First-principles data

[r²SCAN+rVV10] polar orthorhombic (Pca21) HfO2 with Y on 6.25% of the cation sites, Ce on 3.12% of the cation sites and compensating vacancies on 1.56% of the O sites, stress-free, one quasi-random Hf29Y2CeO63 cell: mean Born dynamical charge of Y = 3.99 e, mean Born dynamical charge of Hf = 5.19 e, mean Born dynamical charge of Ce = 5.22 e, mean Born dynamical charge of O = -2.60 e